First-principles data

Formula	Space group	System	Functional	Result
monoclinic Ag2CdSiS2Se2	C2	+1.6% biaxial strain in the (001) plane, other dimensions held	HSE06	computed lowest direct bandgap 1.840 eV; median optical transition energy 6.431 eV
LiHfCoGe	F-43m	on the lattice of LiHfIrGe	DD-r2SCANH	computed lowest direct bandgap 2.063 eV; largest local magnetic moment (spin contribution) 0.000 Bohr magnetons